formula, space group, method, elastic stiffness constant C33 [GPa], elastic stiffness constant C44 [GPa], Hill-averaged Poisson ratio, calculated Vickers hardness (empirical relation) [GPa], aggregate compressional wave velocity VP [km/s], "speed of sound (shear waves, polycrystal) [km/s]"
InAl3P3As, "P3m1, #156", HSE06, 168.1, 36.34, 0.270, 6.647, 6.422, 3.605